HSE06 on r²SCAN geometries gives an O atom (bonded to 1 In, 1 Ga and 2 Zn; 2.49 Å from the defect) at an O vacancy holding one H (charge +1; as H on metal; the missing O was bonded to 2 In and 2 Ga; nearest metals Ga at 1.8 Å, In at 2.1 Å, Ga at 2.3 Å, In at 2.5 Å and In at 3.6 Å) in a-InGaZnO4 model prepared by cooling at 270 K/ps (remark: such values missed their lab check; a learned potential made the glass) a quadrupole coupling C_Q of ¹⁷O of 4.70 MHz.